Q: What does r²SCAN+rVV10 give for a top Ga atom (originally bonded to 5 F) carrying 1 Br (the surface has 1 F fewer) on fivefold site on the (01-12) surface of GaF3 (surface unit cell of 2.01 nm²) (remark: a state may be metastable)?
A: The QTAIM charge of the Ga atom is 2.14 e, the outward relaxation of the Ga atom is 0.15 Å, the shortest bond length between the Ga atom and the surface is 1.87 Å and the number of bonds anchoring the gallium atom to the surface that remain is 5.

Q: What does r²SCAN+rVV10 give for a top Ga atom (originally bonded to 3 N and 3 F) carrying 2 Br (the surface has 2 F fewer) on GaN(0001) with 0.75 ML F (relative to top-layer Ga) (surface unit cell of 1.40 nm²) (remark: a state may be metastable; the polar slab has an unscreened field)?
A: The QTAIM charge of the Ga atom is 1.75 e, the combined Bader charge of the ligands is -0.95 e, the outward relaxation of the Ga atom is -0.09 Å, the shortest bond length between the Ga atom and the surface is 1.93 Å and the number of bonds anchoring the gallium atom to the surface that remain is 4.

Q: What does r2SCAN give for Ga on Ta's site in Aurivillius-phase SrBi2Ta2O9 in Cmc21?
A: The QTAIM charge of the Ga atom with the defect in the -2 charge state is 2.04 e.